Computed values

1. Mg3Al14O24 (Cm): r2SCAN elastic constant C44 148 GPa, elastic constant C55 112 GPa, elastic constant C66 79.1 GPa, elastic constant C15 -11.8 GPa, elastic constant C25 -33.2 GPa, elastic constant C35 51.7 GPa
2. intermetallic La2Pd3Ga4Sn (P-4m2, #115): r2SCAN elastic constant C11 139 GPa, elastic constant C12 64.2 GPa, elastic constant C13 85.4 GPa, elastic constant C33 143 GPa, elastic constant C44 35.6 GPa, elastic constant C66 17.0 GPa
3. KNb2Cl11 (potassium niobium chloride) (P-1, #2): r2SCAN+rVV10 elastic constant C45 1.9 GPa, elastic constant C46 -0.1 GPa, elastic constant C56 -0.9 GPa
4. intermetallic Cu3Ag2Au2 (C2/m, #12): r2SCAN elastic constant C46 -1.2 GPa
5. Mg2HfVO6 (magnesium hafnium vanadium oxide) (P1, #1): r2SCAN+U elastic constant C24 -3.6 GPa, elastic constant C25 10.1 GPa, elastic constant C26 -4.5 GPa, elastic constant C34 0.2 GPa, elastic constant C35 -5.7 GPa, elastic constant C36 -0.3 GPa
6. Lu(CH3ON)2(HCO2)3 (C2, #5): r2SCAN elastic constant C44 14.7 GPa, elastic constant C55 12.6 GPa, elastic constant C66 24.0 GPa, elastic constant C15 0.8 GPa, elastic constant C25 -0.3 GPa, elastic constant C35 -1.4 GPa
7. MgFeCr4O8 (magnesium iron chromium oxide) (Cm, #8): r2SCAN+U elastic constant C46 24.6 GPa
8. AgCoRhF6 (silver cobalt rhodium fluoride) (P312, #149): r2SCAN+U elastic constant C11 103 GPa, elastic constant C12 62.4 GPa, elastic constant C13 46.2 GPa, elastic constant C33 50.8 GPa, elastic constant C44 17.2 GPa, elastic constant C15 -4.4 GPa
9. Eu2(C4O4)2(C2O4)·4H2O (P21/c): r2SCAN+rVV10 elastic constant C11 56.5 GPa, elastic constant C12 25.5 GPa, elastic constant C13 14.9 GPa, elastic constant C22 33.3 GPa, elastic constant C23 13.4 GPa, elastic constant C33 49.8 GPa
10. intermetallic HfIn (P4/mmm, #123): r2SCAN elastic constant C11 193 GPa, elastic constant C12 57.5 GPa, elastic constant C13 75.2 GPa, elastic constant C33 160 GPa, elastic constant C44 83.1 GPa, elastic constant C66 37.5 GPa
11. AsCTa2 (P63/mmc, #194): r2SCAN elastic constant C11 371 GPa, elastic constant C12 129 GPa, elastic constant C13 172 GPa, elastic constant C33 411 GPa, elastic constant C44 181 GPa
12. AsNSr4Te (Cmcm, #63): r2SCAN+rVV10 elastic constant C44 22.1 GPa, elastic constant C55 44.8 GPa, elastic constant C66 24.7 GPa
13. BiCuGeY2 (P63/mmc, #194): r2SCAN elastic constant C11 145 GPa, elastic constant C12 48.9 GPa, elastic constant C13 51.5 GPa, elastic constant C33 112 GPa, elastic constant C44 55.7 GPa
14. C10H10N4OS (P-1, #2): r2SCAN+rVV10 elastic constant C44 7.1 GPa, elastic constant C55 10.3 GPa, elastic constant C66 23.6 GPa, elastic constant C14 1.1 GPa, elastic constant C15 0.6 GPa, elastic constant C16 -22.1 GPa
15. CoFe2V3(PO4)6 (P1): r2SCAN+U elastic constant C44 53.6 GPa, elastic constant C55 44.8 GPa, elastic constant C66 49.2 GPa, elastic constant C14 9.7 GPa, elastic constant C15 3.3 GPa, elastic constant C16 2.5 GPa
16. AsO10V3 (P-4m2, #115): r2SCAN+rVV10 elastic constant C11 232 GPa, elastic constant C12 77.2 GPa, elastic constant C13 35.1 GPa, elastic constant C33 47.7 GPa, elastic constant C44 27.0 GPa, elastic constant C66 58.9 GPa